Simulation summary

formula	case	functional	remark	result
hcp Ru(11-20) under a thin melt-quenched TaN layer	layer of 45 atoms per nm², mean of 2 samples, 80 Å² surface cell	r2SCAN + Boltzmann transport	this method missed its lab check; a learned potential made the layer	diffuseness 1 - p of electron scattering (share of drift momentum lost, 0 if specular) 0.721; added resistivity times thickness per surface of a thick film (averaged over current directions) 5.55 μΩ cm nm; added resistivity times thickness per surface of a thick film (current along [0001]) 3.11 μΩ cm nm; added resistivity times thickness per surface of a thick film (current along [1-100]) 7.99 μΩ cm nm
L12 Al3Lu(111) under a thin melt-quenched TiN layer	layer areal density 43 atoms/nm², average of 2 samples, 120 Å² in-plane cell	r2SCAN + Boltzmann transport	this method missed its lab check on pure metals; a learned potential made the layer; so thin a layer can crystallize, which makes the result depend on the cell	diffuseness 1 - p of electron scattering (share of drift momentum lost, 0 if specular) 0.817; added resistivity times thickness per surface of a thick film 17.93 μΩ cm nm
Si-terminated fluorite CoSi2(111) roughened by 0.75 monolayer of its own atoms on random lattice sites	mean of 2 samples, cut with its top layer 0.77 Å above the next (Co) layer, 147 Å² surface cell	PBEsol + Boltzmann transport	the same calculation in r2SCAN missed its lab check on pure metals	diffuseness 1 - p of electron scattering (share of drift momentum lost, 0 if specular) 0.791; added resistivity times thickness per surface of a thick film 14.69 μΩ cm nm
Mo/Si-terminated A15 Mo3Si(100) with a flat, clean surface	95 Å² surface supercell	r2SCAN + Boltzmann transport	this method missed its lab check on pure metals	diffuseness 1 - p of electron scattering (share of drift momentum lost, 0 if specular) 0.107; added resistivity times thickness per surface of a thick film (averaged over current directions) 2.14 μΩ cm nm; added resistivity times thickness per surface of a thick film (current along the less resistive of two perpendicular surface axes) 1.82 μΩ cm nm; added resistivity times thickness per surface of a thick film (current along the more resistive of two perpendicular surface axes) 2.46 μΩ cm nm; diffuseness 1 - p of electron scattering (share of drift momentum lost, 0 if specular) (before relaxation) 0.123; added resistivity times thickness per surface of a thick film (if it were fully diffuse) 19.95 μΩ cm nm
fcc Cu(110) roughened by 0.5 monolayer of its own atoms on random lattice sites	mean of 2 samples, 108 Å² surface cell	r2SCAN + Boltzmann transport	this method missed its lab check	diffuseness 1 - p of electron scattering (share of drift momentum lost, 0 if specular) 0.329; added resistivity times thickness per surface of a thick film (averaged over current directions) 4.33 μΩ cm nm; added resistivity times thickness per surface of a thick film (current along [1-10]) 4.15 μΩ cm nm; added resistivity times thickness per surface of a thick film (current along [001]) 4.50 μΩ cm nm
(110) surface of CsCl-type NiAl after random deposition of 7.5 F atoms per nm² and annealing	configurational average (2 samples), supercell area A = 93 Å²	PBEsol + Boltzmann transport	the same calculation in r2SCAN missed its lab check on pure metals	diffuseness 1 - p of electron scattering (share of drift momentum lost, 0 if specular) 0.728; added resistivity times thickness per surface of a thick film (averaged over current directions) 10.03 μΩ cm nm; added resistivity times thickness per surface of a thick film (current along [001]) 7.26 μΩ cm nm; added resistivity times thickness per surface of a thick film (current along [1-10]) 12.81 μΩ cm nm
CsCl-type OsAl(110) with one adsorbed C atom per cell	102 Å² surface cell	PBEsol + spin-orbit coupling + Boltzmann transport	the same calculation in r2SCAN missed its lab check on pure metals; the bare face reconstructs in this cell	diffuseness 1 - p of electron scattering (share of drift momentum lost, 0 if specular) 0.564; added resistivity times thickness per surface of a thick film (averaged over current directions) 6.56 μΩ cm nm; added resistivity times thickness per surface of a thick film (current along [001]) 4.75 μΩ cm nm; added resistivity times thickness per surface of a thick film (current along [1-10]) 8.35 μΩ cm nm; diffuse-scattering cross-section per defect 9.2 Å²; rise in resistivity times thickness over the clean surface's, scaled to one defect per nm² 1.06 μΩ cm nm
C54 TiSi2(001) with 8.3 C atoms per nm², deposited at random and annealed	mean of 2 samples, 157 Å² surface cell, with a the shortest axis and c the longest	PBEsol + Boltzmann transport	the same calculation in r2SCAN missed its lab check on pure metals; the bare face reconstructs in this cell	diffuseness 1 - p of electron scattering (share of drift momentum lost, 0 if specular) 0.812; added resistivity times thickness per surface of a thick film (averaged over current directions) 13.40 μΩ cm nm; added resistivity times thickness per surface of a thick film (current along [100]) 14.68 μΩ cm nm; added resistivity times thickness per surface of a thick film (current along [010]) 12.11 μΩ cm nm